Calculated properties

With hybrid DFT (HSE06), we obtain for AlBNP [P3m1, trigonal] (at a pressure of 15 GPa) a calculated lowest direct bandgap of 2.564 eV.

Calculations on RuNi2Ge3 [P4/mmm, tetragonal] with MACE-MPA-0 (machine-learned potential) yield a minimum optical phonon frequency ω_min at the Γ point (imaginary modes negative) of 36.42 cm⁻¹.